Computed values

formula	space group	system	method	average outward displacement of the defect's nearest neighbors [angstrom]	maximum atomic displacement in the host lattice [angstrom]
orthorhombic strontium titanium oxide Sr2TiO4	Fmmm	neutral Sr vacancy defect (Vac_Sr), 35-atom supercell, -2% in-plane biaxial strain, (110)-oriented in the ordered crystal's frame	GGA-PBE	0.124	0.241